Crystal & Symmetry & Case & Method & Remark & Result \\
\hline
2H-calcium digermanide & - & - & DFT-LDA & - & mean density of states in a window of roughly ±0.2 eV centred on EF 0.117 states/eV per atom \\
Ni2NH & P-4m2 & on the lattice of Ni2NF & GGA-PBEsol & - & mean density of states in a window of roughly ±0.2 eV centred on EF 0.430 states/eV per atom; mean Fermi velocity ⟨vF⟩ 1.954 10⁵ m/s \\
NbZr2TiSi4 & Pmm2 & - & GGA-PBEsol & - & mean density of states in a window of roughly ±0.2 eV centred on EF 0.458 states/eV per atom \\
Ba2SbTaO6 & P4/mmm & - & GGA-PBEsol & - & mean density of states in a window of roughly ±0.2 eV centred on EF 0.119 states/eV per atom \\
MgB2Ge2 & Pnnm & - & GGA-PBE & doubtful & mean density of states in a window of roughly ±0.2 eV centred on EF 0.104 states/eV per atom \\
PdPtTi2Si4 & Pm & - & WC & - & mean density of states in a window of roughly ±0.2 eV centred on EF 0.308 states/eV per atom \\
MnFe2 & P-3m1 & -3% biaxial strain in the (0001) plane & r²SCAN & - & mean density of states in a window of roughly ±0.2 eV centred on EF 1.538 states/eV per atom; mean Fermi velocity ⟨vF⟩ 3.073 10⁵ m/s; strain energy Es 44.85 meV/atom; mean in-plane stress σ∥ (positive = tensile) -24.88 GPa \\
rock-salt zirconium nitride & - & - & rev-vdW-DF2 & - & mean density of states in a window of roughly ±0.2 eV centred on EF 0.331 states/eV per atom; mean Fermi velocity ⟨vF⟩ 10.27 10⁵ m/s \\
ScGe (scandium monogermanide) & Cmcm & +1% equibiaxial strain in (100) & BLYP & - & mean density of states in a window of roughly ±0.2 eV centred on EF 0.535 states/eV per atom; mean Fermi velocity ⟨vF⟩ 4.095 10⁵ m/s \\
Sn3Pb3Ca2 & P-4m2 & - & r²SCAN+rVV10 & doubtful & mean density of states in a window of roughly ±0.2 eV centred on EF 0.390 states/eV per atom \\
Cu2Co & Fm-3m & - & optB86b-vdW & doubtful: the average over energy may be far from the value at the Fermi level itself, and can even change the other way & mean density of states in a window of roughly ±0.2 eV centred on EF 1.812 states/eV per atom \\
Al3W & I4/mmm & - & RPBE+SOC & - & mean density of states in a window of roughly ±0.2 eV centred on EF 0.699 states/eV per atom; mean Fermi velocity ⟨vF⟩ 3.545 10⁵ m/s \\